Calculated properties

As substituting for Si at the Σ5 (001) twist grain boundary in diamond-cubic Si, substituting on the most open Si site, charge 0, one solute atom per 1.48 nm² by r²SCAN (remark: not checked against measurements; a carrier is delocalized, so it depends on the cell's size) => segregation energy from a substitutional site in bulk Si (negative if bound) -0.22 eV